Computed values

Q: What does RPBE give for Mg-decorated Σ27 (115)[1-10] STGB in face-centered cubic Cu (number of solute atoms per unit GB area = 1.0 nm⁻²) (remark: the same calculation in r2SCAN missed its lab check; may depend on the cell's size)?
A: The segregation energy at the most stable site, relative to the most stable site in bulk Cu (negative = bound) is -0.43 eV.